Simulation summary

We ran DFT-r2SCAN on YSc2InN in P4/mmm and found that its elastic tensor component C11 is 202 GPa, its elastic tensor component C12 is 67.0 GPa, its elastic tensor component C13 is 44.9 GPa, its elastic tensor component C33 is 221 GPa, its elastic tensor component C44 is 73.9 GPa and its elastic tensor component C66 is 97.9 GPa.